Simulation summary

| Formula | Space group | Case | Theory | Remark | Calculated band gap [eV] | measured |
|---|---|---|---|---|---|---|
| RuPd3Ge4 | Pm | - | HSE06 hybrid DFT | - | 0.00 | - |
| CaAuAl | P4/nmm | (100) surface, 10.7 Å film | HSE06 hybrid DFT | - | 0.00 | - |
| ordered AgGaSe1.75S0.25 | P1 | - | r2SCANh | - | 1.59 | - |
| V6CrMo4In | Imm2 | - | HSE06 hybrid DFT | - | 0.00 | - |
| MgIn2Po4 | I-42m | (101) face, 5.7 Å thin film | DFT-LDA | - | 0.80 | - |
| Rh3Ga | Pm-3m | (111) face, 13.1 Å thin film | OFR2 | - | 0.00 | - |
| Rh3Pd | I4/mmm | (100) face, 3.8 Å thin film | r2SCAN meta-GGA | - | 0.00 | - |
| Pd4BiAs3 | Imm2 | (010) face, 18.0 Å thin film | r2SCAN+SOC | - | 0.00 | - |
| Sc2MoO6 | P42/mnm | (001) face, 9.3 Å thin film | HSE06 hybrid DFT | - | 3.17 | - |
| Na2H4InO4Cl | P4/nmm | - | GW (G0W0@r2SCAN) | - | 6.43 | - |
| PtPd2Te3Se3 | R3 | sheet, 2 layers | HSE06+D3(BJ) | - | 0.00 | - |
| MnNi2Ga3 | P4/mmm | (110) face, 7.7 Å thin film | PBEsol+DMFT | - | 0.00 | - |
| WPd3Cu2 | P4/mmm | (110) face, 5.9 Å thin film | HSE06 hybrid DFT | - | 0.00 | - |
| IrNiCuGa3 | P4mm | - | v2-sregTM | - | 0.00 | - |
| PbTe2 | I4/mcm | (100) surface, 10.3 Å film | HSE06 hybrid DFT | doubtful | 0.24 | - |
| ThOsSi3 | I4mm | - | HSE06 hybrid DFT | - | 0.00 | - |
| VPd2NiGe2 | P21/m | (001) face, 21.6 Å thin film | r2SCAN meta-GGA | doubtful | 0.00 | - |
| RaBiSbO6 | C2 | - | HSE06 hybrid DFT | - | 3.09 | - |
| Co3CuAl4 | P4/mmm | (110) face, 8.0 Å thin film | BEEF-vdW | - | 0.00 | - |
| LaCu2InO4 | P-3m1 | (11-20) face, 5.4 Å thin film | HSE06 hybrid DFT | - | 1.73 | - |
| Co2Fe2PdPtNi2 | P2/m | - | r2SCAN meta-GGA | - | 0.00 | - |
| ordered Hg0.5Zn0.5S0.5Se0.5 | P2221 | (110) face, 8.1 Å thin film | HISS | - | 2.56 | - |
| TaMoSe4 | Pm | sheet, 2 layers | HSE12s | - | 0.00 | - |
| ZnSe | R3m | (11-20) face, 9.9 Å thin film | HSE06 hybrid DFT | - | 2.93 | bulk ZnSe (F-43m): band gap 2.7 eV (bulk) |
| NbCrB8 | C2/m | - | HSE06 hybrid DFT | - | 0.00 | - |
| Te | Pm-3m | (110) face, 8.9 Å thin film | r2SCAN meta-GGA | - | 0.00 | bulk Te (P3121): band gap 0.33 eV |
| VPt8 | I4/mmm | (110) face, 17.6 Å thin film | HSE06 hybrid DFT | - | 0.00 | - |
| MoPt2Se2S3Te | P1 | - | r2SCAN+rVV10 | - | 0.30 | - |
| Sc2RuNi | Fm-3m | (110) surface, 8.9 Å film | r2SCAN+rVV10 | - | 0.00 | - |
| AuAsTe | Pnma | (001) surface, 8.6 Å film | DFT (PBEsol) | - | 0.00 | - |
| ScMnSi | - | (100)-oriented film, roughly 8 angstroms thick, using the ordered phase's crystallographic axes | DFT (PBEsol) | - | 0.00 | - |
| RbTiSe2 | - | (001)-oriented film, about 8 Å thick, orientation given in the ordered crystal's axes, with sulfur in place of the outermost selenium | r2SCAN meta-GGA | - | 0.43 | - |